Crystal & Space group & System & Method & Remark & Result \\
\hline
Ca₄O₉Ta₂ & P2₁/c & O self-interstitial (Oᵢ) & r2SCAN with HSE06 band edges & further charges may be stable & transition level above valence band (+2/0) 0.94 eV; transition level below conduction band (+2/0) 4.64 eV; transition level above valence band (0/-2) 2.90 eV; transition level below conduction band (0/-2) 2.68 eV \\
B-type O₃Sc₂ & - & C-on-O substitution (CO), 2a (0, 0, 0) & HSE06 hybrid DFT & further charges may be stable & transition level above valence band (-1/-2) 2.99 eV; transition level below conduction band (-1/-2) 2.24 eV \\
CaMg₆Sc & P6̄m2 & (0001) facet, ScMg₃-terminated, with CaMg₃ beneath & r2SCAN meta-GGA & - & work function 3.76 eV \\
AuBaP & P6₃/mmc & (0001) facet, terminated by a half layer of AuP, with Ba beneath & r2SCAN+rVV10 & - & surface energy 1.23 J/m² \\
ZnAs2 & P43212 & Zn vacancy, in the growth that favours it most & r2SCAN with HSE06 band edges & further charges may be stable & formation energy with Fermi level at valence band top (charge 0) 2.46 eV; formation energy with Fermi level at valence band top (charge -1) 2.68 eV; formation energy with Fermi level at valence band top (charge -2) 3.17 eV \\
rhombohedral BS & - & Br-on-S substitution (BrS), optimal growth conditions for forming the defect & r2SCAN+rVV10 with HSE06 band edges & - & formation energy with Fermi level at valence band top (charge +1) 1.98 eV; formation energy with Fermi level at valence band top (charge 0) 3.72 eV; formation energy with Fermi level at valence band top (charge -1) 6.38 eV; formation energy with Fermi level at valence band top (charge -2) 8.51 eV; formation energy with Fermi level at valence band top (charge -3) 11.21 eV \\
Sc₀.₂₅In₀.₇₅N & P6₃mc & statistically disordered mixed crystal & r2SCAN meta-GGA & - & mean nearest neighbour distances (In–N) 2.16 Å; mean nearest neighbour distances (Sc–N) 2.11 Å \\
B₁₂MgSi₂ & Pnma & Al-on-Si substitution (AlSi), 4c site at fractional coordinates (0.08, 0.25, 0.87), growth optimized for forming this defect & r2SCAN with HSE06 band edges & - & formation energy with Fermi level in mid gap 2.09 eV \\
BeGeN₂ & I4̄2d & N self-interstitial (Nᵢ) & r2SCAN with HSE06 band edges & - & unpaired electrons (charge +2) 1; unpaired electrons (charge +1) 2; unpaired electrons (charge 0) 1; unpaired electrons (charge -1) 0.00 \\
BiCuOSe & P4/nmm & (101) facet, Se-terminated, with CuO beneath & r2SCAN meta-GGA & - & computed gap at face 0.11 eV \\
CGaTa₂ MAX phase & P6₃/mmc & (0001) facet, Ga-terminated, with Ta beneath & r2SCAN meta-GGA & - & work function 4.45 eV \\
Fe3Ni & R-3m & (11-20) surface, ending in FeNi over 2 Fe & r2SCAN meta-GGA & - & work function 4.59 eV \\
chalcopyrite GeN₂Zn & - & (101) facet, terminated by a half layer of N, with Zn beneath, from the bulk band edges & HSE06 hybrid DFT & - & electron affinity 3.57 eV \\
IrO₅V & C2/c & neutral vanadium monovacancy (v_V), V-rich regime & r2SCAN meta-GGA & - & defect formation energy 10.93 eV \\
B-O₅Ta₂ & C2/c & C-on-O substitution (CO), 8f site at (0.11, 0.45, 0.97) & r2SCAN with HSE06 band edges & - & transition level above valence band (+4/+2) 2.95 eV; transition level below conduction band (+4/+2) 1.74 eV; transition level above valence band (+2/+1) 3.23 eV; transition level below conduction band (+2/+1) 1.46 eV \\
SrCuTeF & P4/nmm & F on Te's site & HSE06 hybrid DFT & - & transition level above valence band (+1/-1) 0.90 eV; transition level below conduction band (+1/-1) 1.65 eV; transition level above valence band (-1/-2) 2.40 eV; transition level below conduction band (-1/-2) 0.14 eV; transition level above valence band (-2/-3) 2.48 eV; transition level below conduction band (-2/-3) 0.06 eV \\
enargite-type Cu₃PS₄ & - & Cl-on-S substitution (ClS), 4b site (0.24, 0.67, 0.62), under growth conditions most favorable to the defect & r2SCAN with HSE06 band edges & further charges may be stable & formation energy with Fermi level at valence band top (charge -1) 2.21 eV \\
ordered Mg₀.₂Zn₀.₈S & P3m1 & F-on-S substitution (FS), 1a (0, 0, 0.13) & r2SCAN with HSE06 band edges & further charges may be stable & transition level above valence band (+1/-1) 2.56 eV; transition level below conduction band (+1/-1) 0.89 eV \\
AcBi₃S₆ & P2₁/m & interstitial H atom (Hᵢ) & HSE06 hybrid DFT & - & transition level above valence band (+1/-1) 1.64 eV; transition level below conduction band (+1/-1) 0.40 eV \\
Zn2TeSe & P-4m2 & Al on Zn's site, in the growth that favours it most & r2SCAN+rVV10 with HSE06 band edges & - & formation energy with Fermi level in mid gap 0.09 eV \\
wurtzite GaN & P6₃mc & complex of an Al-on-Ga substitution and a N self-interstitial (Al_Ga–Nᵢ) & HSE06 hybrid DFT & - & binding energy (positive if they attract) (Al_Ga(0) + N_i(+3) → Al_Ga–N_i(+3)) 0.18 eV; binding energy (positive if they attract) (Al_Ga(0) + N_i(+2) → Al_Ga–N_i(+2)) 0.08 eV; binding energy (positive if they attract) (Al_Ga(0) + N_i(+1) → Al_Ga–N_i(+1)) 0.08 eV; binding energy (positive if they attract) (Al_Ga(0) + N_i(0) → Al_Ga–N_i(0)) 0.15 eV; binding energy (positive if they attract) (Al_Ga(0) + N_i(-1) → Al_Ga–N_i(-1)) 0.33 eV \\
Ru₂Si₂Y & I4/mmm & (001) facet, Y-terminated, with Si beneath & r2SCAN meta-GGA & - & work function 2.61 eV \\
TeZn & F4̄3m & complex of a N-on-Te substitution and a N-on-Te substitution (NTe–NTe) & HSE06 hybrid DFT & - & binding energy (positive if they attract) (N_Te(-1) + N_Te(-1) → N_Te–N_Te(-2)) -0.66 eV \\
antiperovskite AlCe₃N & - & (100) facet, CeAl-terminated, with Ce₂N beneath & r2SCAN meta-GGA & - & work function 2.51 eV \\